SrPt5Si2 (space group Immm, orthorhombic) by r2SCAN meta-GGA => theoretical energy gap 0.00 eV
Zn3MnF8 (space group Cm, monoclinic) by r²SCAN+U shifted to the HSE06 gap => long-wavelength index of refraction 1.46, electronic dielectric constant 2.12, 589 nm refractive index 1.47, double refraction at long wavelengths 0.011, optical birefringence at 589 nm 0.011, ν_d 69
orthorhombic barium hydride by r2SCAN meta-GGA => effective hole mass parallel to b 0.99 mₑ, hole eff. mass (c direction) 1.4 mₑ, effective mass of holes in the a direction 6.5 mₑ
Cs2OsF6 (space group I4/mmm) by r2SCAN meta-GGA => E_f -2.53 eV/atom
Na3LiWO5 (space group P-1, triclinic) by HSE06 hybrid DFT => theoretical energy gap 5.05 eV
Sr3Au8Sn3 (space group Pnnm, orthorhombic) by r2SCAN meta-GGA => gold 5d occupation number per atom 9.8, centre of gravity of the occupied Au 5d states with respect to the Fermi energy -4.59 eV, tin 5s occupation number per atom 1.6, centre of gravity of the occupied Sn 5s states with respect to the Fermi energy -7.65 eV, tin 5p occupation number per atom 3.3, centre of gravity of the occupied Sn 5p states with respect to the Fermi energy -3.07 eV
K2SeF6 (space group P-3m1) by r2SCAN meta-GGA => hole effective mass in the ab plane 3.6 mₑ, hole eff. mass (c direction) 23 mₑ
Ta4Pt5Ge5 (space group I-4, tetragonal) by r2SCAN meta-GGA => germanium 4p occupation number per atom 3.0, VBM-referenced center of mass of the occupied Ge 4p partial DOS -2.93 eV